Simulation summary

DFT (r2SCAN) run on InSb:Se (F-43m, N_Se = 4.5×10²⁰ cm⁻³, 3.12% of Sb sites), periodically arranged neutral impurities, cell dimensions from r2SCAN+rVV10 for the undoped crystal, no spin-orbit interaction (remark: the same calculation in HSE06 missed its lab check; the doped cell's gap is inverted) finished: calculated energy gap change due to doping, between the band edges of host character = -0.106 eV
r²SCAN+rVV10 run on vacuum-separated ZrO2 (001) slab containing 6 cation planes and constructed from the non-centrosymmetric orthorhombic structure (space group Pca2_1), bulk P ∥ c, 1 H2O/face taken up in a 27 Å² cell, P+ and P− faces as cut (remark: not checked against measurements; the film left that phase as it relaxed, and what it became depends on the search) finished: excess normal force per unit width per face along the 5.06 Å cell edge (positive in tension) = -2.94 N/m, excess in-plane normal force per unit width per face perpendicular to the 5.06 Å cell edge (positive in tension) = 3.13 N/m